Calculated properties

## rock-salt LiF (100) on a SiO₂ (100) (P4₁2₁2) substrate
r2SCAN+rVV10 results
minimum atom–atom distance between film and substrate: 1.64 Å

## cubic Co₂MnSi (110) on a perovskite CaSnO₃ (100) substrate
r2SCAN+rVV10 results
minimum atom–atom distance between film and substrate: 1.78 Å
interfacial dipole: 0.669 eV

## I41/amd Sn(110) on P63mc GaN(10-10)
r2SCAN+rVV10 results
minimum atom–atom distance between film and substrate: 2.23 Å
interfacial dipole: 0.101 eV

## P-31m Ta2N(0001) on Fm-3m Na2Se(111)
r2SCAN+rVV10 results
minimum atom–atom distance between film and substrate: 2.51 Å
interfacial dipole: 2.85 eV